Calculated properties

At the DFT (r2SCAN) level, complex of one Si atom on an W site and one W vacancy in tungsten silicide (WSi₂) (I4/mmm, #139) (remark: not checked against measurements; may not be converged with the cell's size) shows a binding energy for W vacancy and Si on W's site (isolated defects minus complex) of 0.44 eV.